Calculated properties

compound  symmetry  system  theory  remark  result
calcium indium sulfide  Cccm, No. 66  Mg atom occupying an In lattice site (MgIn)  r2SCAN with HSE06 band edges  further charges may be stable  emission FWHM at 300 K for electron capture in charge state 0 0.50 eV
ScVTe2O8  P2_1/c, No. 14  Zr atom occupying a Sc lattice site (Zr_Sc)  r2SCAN+rVV10 with HSE06 band edges  further charges may be stable  photoluminescence linewidth at 300 K for recombination of a valence-band hole with the defect in charge state 0 0.67 eV
gudmundite (FeSbS)  -  P atom occupying a S lattice site (PS)  r2SCAN with HSE06 band edges  -  emission FWHM at 300 K for electron capture in charge state 0 0.26 eV
Sr6ZrO8  Fm-3m  Cl on O's site, site 24e at 0.21 0 0  r2SCAN with HSE06 band edges  further charges may be stable  photoluminescence linewidth at 300 K for recombination of a valence-band hole with the defect in charge state 0 0.69 eV
strontium gallium tantalate  I4/m, No. 87  N atom occupying an O lattice site (NO), crystallographic site 4e, x/a = 0, y/b = 0, z/c = 0.25  r2SCAN with HSE06 band edges  further charges may be stable  emission FWHM at 300 K for electron capture in charge state 0 0.72 eV
SrTiSiO5  C2/c, No. 15  Nb atom occupying a Ti lattice site (NbTi)  r2SCAN with HSE06 band edges  further charges may be stable  photoluminescence linewidth at 300 K for recombination of a valence-band hole with the defect in charge state 0 0.71 eV
β-tungsten trioxide  Pbcn, No. 60  N atom occupying an O lattice site (NO), 8d: 0.22, 0.49, 0.01  r2SCAN with HSE06 band edges  -  photoluminescence linewidth at 300 K for recombination of a valence-band hole with the defect in charge state -1 0.56 eV
K2LiAlP2  Ibam, No. 72  vacancy on the P sublattice (VP)  r2SCAN with HSE06 band edges  -  photoluminescence linewidth at 300 K for recombination of a valence-band hole with the defect in charge state 0 0.30 eV